Calculated properties

PBEsol gives TaNbCo4 (F-43m) (spins alternating (001) planes) a density of states within about 0.2 eV of the Fermi level of 1.539 states/eV per atom and an energy relative to the ferromagnetic start of 0.01 meV per Co atom. PBEsol gives IrAl3 (R-3m) (-2.4% uniaxial strain along [1-100]) a density of states within about 0.2 eV of the Fermi level of 0.384 states/eV per atom, an energy relative to the unstrained cell of 5.303 meV/atom and a uniaxial stress, positive in tension of -4.678 GPa.